monoclinic Ba2 Cu2 Se3 (Cm, no. 8) / DFT (r2SCAN) / density 5.05 g/cm³ / cohesive energy 4.14 eV/atom
FeTiO3F (Pc) / r2SCAN+U / formation energy -2.69 eV/atom